Computed values

PBEsol run on La4B2N5 (C2/m, No. 12), +0.8% uniaxial strain parallel to [100] finished: lattice constant a = 12.64 Å, lattice constant b = 3.633 Å, lattice constant c = 9.121 Å, density = 6.680 g/cm³, mean distance to the nearest neighbour = 1.947 Å, shortest distance from La to its first shell of neighbours = 2.445 Å
PBE run on Ni4GeSi3 (R3) finished: density = 6.785 g/cm³, mean distance to the nearest neighbour = 2.384 Å, lattice constant a = 6.436 Å, lattice constant c = 8.016 Å, mean distance from the Ni site to its 13 nearest neighbours = 2.621 Å